First-principles data

NiHfS2 (P3m1) by DFT-PBEsol -> magnetic moment per atom 0.0 μB per atom